Simulation summary

r2SCAN run on Bi4Se3O4 [Amm2] finished: heat of formation = -0.9 eV atom⁻¹
PBEsol run on MgZnSi₂P₄ [I-4, No. 82] finished: heat of formation = -0.3 eV atom⁻¹
r2SCAN run on iridium diboride (IrB₂) [Pmmn, No. 59] finished: heat of formation = -0.1 eV atom⁻¹
BEEF-vdW run on LaYAgCu [P4mm] (remark: doubtful: it includes the strain energy of another functional's geometry) finished: heat of formation = -0.2 eV atom⁻¹
HSE06 run on Sc₈TeSe₃ [Amm2, No. 38] finished: heat of formation = -1.0 eV atom⁻¹
r²SCAN+rVV10 run on Ru6Al4SiGe [C2/m] (remark: doubtful: it includes the strain energy of another functional's geometry) finished: heat of formation = -0.7 eV atom⁻¹
PBEsol run on Nb₂S₅ (niobium sulfide) [C2/c, No. 15] finished: heat of formation = -0.8 eV atom⁻¹
SevenNet-0 (machine-learned potential) run on VRu₂Zn intermetallic [Fm-3m, No. 225] finished: heat of formation = -0.2 eV atom⁻¹
LDA run on YPt₂Ge₂ (yttrium platinum germanide) [P4/nmm, No. 129] (remark: doubtful: it includes the strain energy of another functional's geometry) finished: heat of formation = -0.9 eV atom⁻¹
rSCAN run on Li8Be4SnGe3 [P-43m] (remark: doubtful: it includes the strain energy of another functional's geometry) finished: heat of formation = -0.2 eV atom⁻¹
r2SCAN run on Ir2Sb2SeS [P21] finished: heat of formation = -0.6 eV atom⁻¹
BEEF-vdW run on Ta₃Mo₅ intermetallic [I4mm, No. 107] (remark: doubtful: it includes the strain energy of another functional's geometry) finished: heat of formation = -0.1 eV atom⁻¹
r²SCAN+D3(BJ)-ATM+SOC run on Y₆In₂C (yttrium indium carbide) [Fm-3m, No. 225] (remark: doubtful: it includes the strain energy of another functional's geometry) finished: heat of formation = -0.6 eV atom⁻¹
r2SCAN run on SrNiGe2 [Cmcm] finished: heat of formation = -0.6 eV atom⁻¹
PBEsol run on La2H5 [I41/amd] finished: heat of formation = -0.7 eV atom⁻¹
optB86b-vdW run on NiAl₄ intermetallic [I4/mmm, No. 139] (remark: doubtful: it includes the strain energy of another functional's geometry) finished: heat of formation = -0.3 eV atom⁻¹